Q: What does PBE+D3(BJ) give for BeF₂ (beryllium difluoride) (space group Ibam)?
A: The frequency of the lowest Γ-point optical mode (negative values denote imaginary frequencies) is 99.84 cm^-1.